Calculated properties

## adsorbed SiCl on Ru(0001) with preadsorbed Si at 15.7 atoms/nm², 1.02 nm² cell
rev-vdW-DF2 results
remark: the layer is metastable
shortest Si-Si bond length at the adsorbate/surface interface: 2.33 Å
Si–Cl bond distance in the adsorbate: 2.06 Å